First-principles data

When a Sb atom (in C6H18Cl2GeSbSi2; bonded to Ge and 2 Si) of the adsorbed product of the step O-GeCl3* + Sb(SiMe3)3 → O-GeCl2(Sb(SiMe3)2)* + SiMe3Cl (earlier: GeCl4 binds at O-H and loses Cl as HCl) on hydroxylated α-cristobalite SiO2(101) (single silanols, 4.9 OH/nm²) (adsorbed at an areal density of 0.61/nm²) is calculated with r2SCAN on r2SCAN+rVV10 geometries (remark: the product may have lower forms; less sure, as electrons probably drifted into a level that the hole pulls down), the Bader charge on Sb in the core-hole state, including the charge of the hole is -0.31 e and the extra electrons in the adsorbate's Bader volumes with the core hole relative to the ground state (overestimate of charge transfer) is 0.12.